First-principles data

[r2SCAN with HSE06 band edges] inverse spinel dizinc stannate [P4122], Sb_Zn defect, Wyckoff position 4c, coordinated by 4 O at an average distance of 1.99 Å (remark: an unsure finite-size correction; a charge may not be stable; the host's gap may be too narrow): charge-state transition level (3+/2+) referenced to the VBM = 1.66 eV, charge-state transition level (3+/2+) under the CBM = 1.61 eV
[DD-RSH-CAM] zinc monoxide (ZnO), Cd_Zn defect (remark: a charge may not be stable; the host's gap may be too wide): charge-state transition level (2+/0) referenced to the VBM = 0.02 eV, charge-state transition level (2+/0) under the CBM = 3.93 eV
[r2SCAN+rVV10+SOC] Si_ad on free-standing ML 2H-MoS2 (remark: such values missed their lab check): charge-state transition level (2+/1+) referenced to the VBM = 0.15 eV, charge-state transition level (2+/1+) under the CBM = 1.57 eV, defect level ε(+2/+1) with respect to the vacuum level = -5.97 eV, charge-state transition level (1+/0) referenced to the VBM = 0.90 eV, charge-state transition level (1+/0) under the CBM = 0.83 eV, defect level ε(+1/0) with respect to the vacuum level = -5.23 eV
[DD-RSH-CAM] GeSi3 [P-4m2], Ca on Ge's site, an ordered alloy (remark: a charge may not be stable; may be too deep; this method missed its lab check): charge-state transition level (1-/2-) referenced to the VBM = 0.74 eV, charge-state transition level (1-/2-) under the CBM = 0.15 eV
[r2SCAN+rVV10+SOC] pair of neighboring Te vacancies in the same atomic plane of a freestanding GaTe monolayer (remark: such values missed their lab check): charge-state transition level (1-/2-) referenced to the VBM = 1.68 eV, charge-state transition level (1-/2-) under the CBM = 0.03 eV, defect level ε(-1/-2) with respect to the vacuum level = -3.73 eV
[DD-RSH-CAM] cubic strontium titanium trioxide, La_Sr defect (remark: less sure for a partly filled d or f shell; this method missed its lab check): charge-state transition level (1+/0) referenced to the VBM = 3.96 eV, charge-state transition level (1+/0) under the CBM = 0.31 eV
[HSE06] 4H-carborundum, Zr_C defect, Wyckoff 2a site, 4-fold coordinated by Si, mean neighbour distance 1.89 Å (remark: less sure for a partly filled d or f shell; a charge may not be stable; the host's gap may be too narrow): charge-state transition level (4+/3+) referenced to the VBM = 0.20 eV, charge-state transition level (4+/3+) under the CBM = 2.94 eV
[r2SCAN+rVV10] substitutional Pt on the W site in freestanding 2H-WSe2 monolayer (remark: such values missed their lab check): charge-state transition level (1-/2-) referenced to the VBM = 2.07 eV, charge-state transition level (1-/2-) under the CBM = -0.37 eV, defect level ε(-1/-2) with respect to the vacuum level = -3.27 eV